Crystal & Symmetry & Functional & Voigt–Reuss–Hill shear modulus [GPa] & Young's modulus (Voigt–Reuss–Hill average) [GPa] & Single-crystal elastic constant C11 [GPa] & Single-crystal elastic constant C12 [GPa] & Single-crystal elastic constant C13 [GPa] & Single-crystal elastic constant C33 [GPa] \\
\hline
AlSc$_2$N$_3$ & I4/mmm, no. 139 & PET-MAD-S 1.6 (machine-learned potential) & 175.3 & 407.5 & 444.5 & 42.38 & 109.9 & 398.4 \\